DFT results

[HSE06] N2SSeSr5 (space group Cm): energy of mixing from Sr5N2S2 and Sr5N2Se2 in the C2/m structure = 1.932 meV/atom